Computed values

Formula, Case, Method, Remark, Initial-state Si 2p binding-energy shift caused by the defect (one atom 3.8 Å from the defect's centre) [eV], "Initial-state O 1s binding-energy shift caused by the defect (one atom 3.9 Å from the defect's centre, the lower in value of 2 sorts there) [eV]", "Initial-state O 1s binding-energy shift caused by the defect (one atom 3.9 Å from the defect's centre, the higher in value of 2 sorts there) [eV]"
SiO2/4H-SiC(1-100), "interstitial C (charge +1; spin moment 1 μB; 3.5 Å into the amorphous SiO2 from the interface; nearest its centre are C at 0.0 Å, O at 1.1 Å and O at 2.8 Å) in a stack", PBEsol on HSE06 geometries, atoms' shifts narrowly missed their lab check; one small model of the interface; atoms move off their sites, 0.30, 0.29, 0.72